First-principles data

- OH⁻-mediated Si–Ge bond breaking with N(CH3)4⁺ participation in the SiGe model compound SiH2(OH)-GeH3 in water, with 3 extra water molecules treated explicitly, 1 mol L⁻¹ preassembled etchant, via an associative pathway: r²SCAN-D4/SMD//B3LYP-D4 (remark: this method missed its lab check) Gibbs energy of the reactant complex relative to the separated reactants (25 °C) -25.1 kJ/mol, Gibbs energy of the first transition state relative to the separated reactants (Si-O forms and H transfer, 25 °C) 27.6 kJ/mol, Gibbs energy of the first intermediate relative to the separated reactants (adduct, 25 °C) -0.9 kJ/mol, Gibbs energy of the second transition state relative to the separated reactants (Si-Ge breaks, 25 °C) 1.5 kJ/mol, Gibbs energy of the second intermediate relative to the separated reactants (with the bond broken and a new group on the center, 25 °C) -40.1 kJ/mol, Gibbs energy of the third transition state relative to the separated reactants (H transfer, 25 °C) -34.3 kJ/mol
- aqueous cleavage of the Si-N bond of Si(OPO(OH)2)(OH)2-NHSiH3 (a cluster model of nitride in phosphoric acid) by OH⁻ with N(CH3)4⁺, with 3 extra water molecules treated explicitly, 1 mol L⁻¹ preassembled etchant, via an associative pathway: LC-ωPBE-D3(BJ)/SMD//B3LYP-D4 (remark: this method missed its lab check) Gibbs energy of the reactant complex relative to the separated reactants (25 °C) -94.0 kJ/mol, Gibbs energy of the first transition state relative to the separated reactants (Si-O forms and H transfer, 25 °C) -34.3 kJ/mol, Gibbs energy of the intermediate relative to the separated reactants (adduct, 25 °C) -101.2 kJ/mol, Gibbs energy of the second transition state relative to the separated reactants (Si-N breaks, 25 °C) -87.5 kJ/mol, Gibbs energy of the product complex relative to the separated reactants (25 °C) -130.0 kJ/mol
- Si–C acid hydrolysis by H3O⁺(aq) in SiC or SiCO modeled as a SiF3-CH2CH2SiH3 cluster, associative pathway, 3 additional explicit waters, etchant concentration 1 mol/L: ωB97M-V/C-PCM//B3LYP-D4 (remark: this method missed its lab check; probably too high, as the hydronium must stay beside the bond) Gibbs energy of the reactant complex relative to the separated reactants (25 °C) 44.7 kJ/mol, Gibbs energy of the intermediate relative to the separated reactants (adduct, 25 °C) 85.3 kJ/mol, Gibbs energy of the second transition state relative to the separated reactants (Si-O forms, Si-C breaks and 2 H transfers, 25 °C) 197.1 kJ/mol, Gibbs energy of the product complex relative to the separated reactants (25 °C) -22.5 kJ/mol
- the aqueous cleavage of the Si-O bond of Si(OH)3-OAs(OH)2 (a cluster model of arsenic-doped oxide) by two HF, 3 further explicit waters, etchant at 1 mol/L, its parts already together, associative path: ωB97M-V/C-PCM//B3LYP-D4 (remark: this method missed its lab check) Gibbs energy of the reactant complex relative to the separated reactants (25 °C) 22.4 kJ/mol, Gibbs energy of the first transition state relative to the separated reactants (Si-F forms, 25 °C) 53.5 kJ/mol, Gibbs energy of the first intermediate relative to the separated reactants (adduct, 25 °C) 26.6 kJ/mol, Gibbs energy of the second transition state relative to the separated reactants (2 H transfers, 25 °C) 52.6 kJ/mol, Gibbs energy of the second intermediate relative to the separated reactants (adduct, 25 °C) 39.0 kJ/mol, Gibbs energy of the third transition state relative to the separated reactants (Si-O breaks, 25 °C) 45.2 kJ/mol
- aqueous cleavage of the Si-O bond of SiF-O at a corner of the prism Si6O9, on the edge between its two triangles, whose other corners bear H (a cluster model of SiO2) by water (helped by H3PO4), associative pathway, 3 additional explicit waters, etchant concentration 1 mol/L: ωB97M-V/C-PCM//B3LYP-D4 (remark: this method missed its lab check) Gibbs energy of the reactant complex relative to the separated reactants (25 °C) 31.3 kJ/mol, Gibbs energy of the first transition state relative to the separated reactants (Si-O forms, 25 °C) 55.4 kJ/mol, Gibbs energy of the first intermediate relative to the separated reactants (adduct, 25 °C) 52.4 kJ/mol, Gibbs energy of the second transition state relative to the separated reactants (H transfer, 25 °C) 65.9 kJ/mol, Gibbs energy of the second intermediate relative to the separated reactants (adduct, 25 °C) 61.7 kJ/mol, Gibbs energy of the third transition state relative to the separated reactants (Si-O breaks and 2 H transfers, 25 °C) 71.3 kJ/mol
- wet-etch step in which OH⁻ breaks the Si-O bond of Si(OH)3-OH in water, no additional explicit H2O molecules, 1 mol/L etchant, associative route: DLPNO-CCSD(T)/CBS//B3LYP-D4 plus ωB97M-V/SMD solvation (remark: this method missed its lab check; with so few waters the separated reactants lie too high, so the etchant seems too reactive) Gibbs energy of the reactant complex relative to the separated reactants (25 °C) -53.2 kJ/mol, Gibbs energy of the first transition state relative to the separated reactants (Si-O forms, 25 °C) 5.3 kJ/mol, Gibbs energy of the intermediate relative to the separated reactants (adduct, 25 °C) -36.9 kJ/mol, Gibbs energy of the second transition state relative to the separated reactants (Si-O breaks, 25 °C) 4.4 kJ/mol, Gibbs energy of the product complex relative to the separated reactants (25 °C) -54.0 kJ/mol
- Si-N bond breaking by H2O (aqueous, Si3N4 cluster model SiF3-N(SiH3)2), microsolvated with 1 extra H2O, in neat H2O, associative (via adduct): PBE0-D3(BJ)/SMD//B3LYP-D4 (remark: this method missed its lab check) Gibbs energy of the reactant complex relative to the separated reactants (25 °C) 27.4 kJ/mol, Gibbs energy of the first intermediate relative to the separated reactants (adduct, 25 °C) 20.7 kJ/mol, Gibbs energy of the second transition state relative to the separated reactants (2 H transfers, 25 °C) 60.4 kJ/mol, Gibbs energy of the second intermediate relative to the separated reactants (adduct, 25 °C) 5.1 kJ/mol, Gibbs energy of the third transition state relative to the separated reactants (Si-N breaks, 25 °C) 12.9 kJ/mol, Gibbs energy of the product complex relative to the separated reactants (25 °C) -9.1 kJ/mol
- Si-Cl acid hydrolysis of Si(SiH3)3-Cl with H3O⁺ (halogen-etched Si cluster model, aqueous), microsolvated with 1 extra H2O, 1 mol·L⁻¹ etchant, adduct-free direct route: DLPNO-CCSD(T)/CBS//B3LYP-D4 plus ωB97M-V/SMD solvation (remark: this method missed its lab check; with so few waters the separated reactants lie too high, so the etchant seems too reactive) Gibbs energy of the reactant complex relative to the separated reactants (25 °C) 36.9 kJ/mol
- hydrolytic cleavage of the gallium–nitrogen bond of the GaN model compound Ga(OH)F(H2O)-NHGa(OH)2(H2O) by H2O in an aqueous medium, neat H₂O, hydrolytic route, 3 added explicit H₂O: ωB97M-V/SMD//B3LYP-D4 (remark: this method missed its lab check; includes the metal's uptake of water; the metal may hold too few waters; forms with a further bridge, which can be much lower, were left out) Gibbs energy of the reactant complex relative to the separated reactants (25 °C) -2.6 kJ/mol, Gibbs energy of the transition state relative to the separated reactants (Ga-N breaks, 25 °C) 50.9 kJ/mol, Gibbs energy of the product complex relative to the separated reactants (25 °C) -15.4 kJ/mol
- neutral hydrolysis of the Si-O bond of Si(CF3)(OH)2-OSiH3 in water (cluster model of a low-k film or silane monolayer), microsolvated by 3 additional waters, in pure water, associative channel: ωB97M-V/C-PCM//B3LYP-D4 (remark: this method missed its lab check) Gibbs energy of the reactant complex relative to the separated reactants (25 °C) 5.2 kJ/mol, Gibbs energy of the first transition state relative to the separated reactants (Si-O forms, 25 °C) 25.2 kJ/mol, Gibbs energy of the first intermediate relative to the separated reactants (adduct, 25 °C) 24.8 kJ/mol, Gibbs energy of the second intermediate relative to the separated reactants (adduct, 25 °C) 50.7 kJ/mol, Gibbs energy of the third intermediate relative to the separated reactants (adduct, 25 °C) 42.5 kJ/mol, Gibbs energy of the fourth transition state relative to the separated reactants (Si-O breaks, 25 °C) 42.9 kJ/mol
- the aqueous cleavage of the Si-N bond of Si(OSi(OH)3)(OH)2-NHSiH3 (a cluster model of nitride with silica on it) by F⁻ with NH4⁺, 3 further explicit waters, etchant at 1 mol/L, its parts already together, associative path: ωB97M-V/C-PCM//B3LYP-D4 (remark: this method missed its lab check) Gibbs energy of the reactant complex relative to the separated reactants (25 °C) -3.1 kJ/mol, Gibbs energy of the first transition state relative to the separated reactants (Si-F forms, 25 °C) 32.5 kJ/mol, Gibbs energy of the first intermediate relative to the separated reactants (adduct, 25 °C) 6.2 kJ/mol, Gibbs energy of the second transition state relative to the separated reactants (H transfer, 25 °C) 28.1 kJ/mol, Gibbs energy of the second intermediate relative to the separated reactants (adduct, 25 °C) 3.5 kJ/mol, Gibbs energy of the third intermediate relative to the separated reactants (adduct, 25 °C) 25.5 kJ/mol
- Si-O bond breaking by H2O, with assistance from H3PO4, in the water-solvated SiH(GeH3)2-OH cluster model of SiGe, associative pathway, 3 additional explicit waters, etchant concentration 1 mol/L: PBE0-D3(BJ)/SMD//B3LYP-D4 (remark: this method missed its lab check) Gibbs energy of the reactant complex relative to the separated reactants (25 °C) 14.1 kJ/mol, Gibbs energy of the first transition state relative to the separated reactants (Si-O forms and 2 H transfers, 25 °C) 64.2 kJ/mol, Gibbs energy of the intermediate relative to the separated reactants (adduct, 25 °C) 69.2 kJ/mol, Gibbs energy of the product complex relative to the separated reactants (25 °C) 16.3 kJ/mol
- cleavage of the Si–O bond in Si(CH3)(OH)2-OSiH3, a molecular model of low-k organosilicate glass, by the OH⁻ ion in water, 1 additional explicit water molecule(s), etchant 1 mol/L, associative pathway: LC-ωPBE-D3(BJ)/SMD//B3LYP-D4 (remark: this method missed its lab check; with so few waters the separated reactants lie too high, so the etchant seems too reactive) Gibbs energy of the reactant complex relative to the separated reactants (25 °C) -20.0 kJ/mol, Gibbs energy of the first transition state relative to the separated reactants (Si-O forms and H transfer, 25 °C) 35.7 kJ/mol, Gibbs energy of the intermediate relative to the separated reactants (adduct, 25 °C) 7.3 kJ/mol, Gibbs energy of the second transition state relative to the separated reactants (Si-O breaks, 25 °C) 12.5 kJ/mol, Gibbs energy of the product complex relative to the separated reactants (25 °C) -23.2 kJ/mol
- aqueous cleavage of the Si-O bond of Si-OH at a corner of the cage Si4O6, whose other corners bear H (a cluster model of SiO2) by water, microsolvated by 3 additional waters, in pure water, associative channel: ωB97M-V/SMD//B3LYP-D4 (remark: this method missed its lab check) Gibbs energy of the reactant complex relative to the separated reactants (25 °C) 12.8 kJ/mol, Gibbs energy of the first transition state relative to the separated reactants (Si-O forms, 25 °C) 35.7 kJ/mol, Gibbs energy of the first intermediate relative to the separated reactants (adduct, 25 °C) 24.7 kJ/mol, Gibbs energy of the second intermediate relative to the separated reactants (adduct, 25 °C) 49.2 kJ/mol, Gibbs energy of the third intermediate relative to the separated reactants (adduct, 25 °C) 25.6 kJ/mol, Gibbs energy of the fourth transition state relative to the separated reactants (Si-O breaks, 25 °C) 33.2 kJ/mol
- aqueous-phase reaction of HF2⁻ with Ge(GeH3)(OH)2-GeH3 (Ge cluster model) that breaks the Ge-Ge bond, associative pathway, 3 additional explicit waters, etchant concentration 1 mol/L: r²SCAN-D4/SMD//B3LYP-D4 (remark: this method missed its lab check) Gibbs energy of the reactant complex relative to the separated reactants (25 °C) 10.2 kJ/mol, Gibbs energy of the first intermediate relative to the separated reactants (adduct, 25 °C) 30.4 kJ/mol, Gibbs energy of the second transition state relative to the separated reactants (Ge-Ge breaks, 25 °C) 102.3 kJ/mol, Gibbs energy of the second intermediate relative to the separated reactants (with the bond broken and a new group on the center, 25 °C) 94.8 kJ/mol, Gibbs energy of the third transition state relative to the separated reactants (H transfer, 25 °C) 92.6 kJ/mol
- the aqueous cleavage of the Ge-Ge bond of GeH(GeH3)(OH)-GeH3 (a cluster model of germanium) by HF with H3O⁺, 3 further explicit waters, etchant at 1 mol/L, its parts already together, associative path: PBE0-D3(BJ)/SMD//B3LYP-D4 (remark: this method missed its lab check) Gibbs energy of the reactant complex relative to the separated reactants (25 °C) 3.5 kJ/mol, Gibbs energy of the first transition state relative to the separated reactants (Ge-F forms and H transfer, 25 °C) 16.3 kJ/mol, Gibbs energy of the first intermediate relative to the separated reactants (adduct, 25 °C) 13.4 kJ/mol, Gibbs energy of the second transition state relative to the separated reactants (Ge-Ge breaks, 25 °C) 144.3 kJ/mol, Gibbs energy of the second intermediate relative to the separated reactants (with the bond broken and a new group on the center, 25 °C) 140.3 kJ/mol, Gibbs energy of the product complex relative to the separated reactants (25 °C) 7.3 kJ/mol